Computed values

crystal; space group; case; theory; c-axis length [Å]; mean dopant–neighbour distance over the 4 closest atoms [Å]; relative change in volume per atom [%]
As₂CuY; C2/m, monoclinic; silicon dopant on an arsenic site (SiAs) (4-fold site), sublattice concentration 1/16; r2SCAN; 10.34; 2.383; 0.166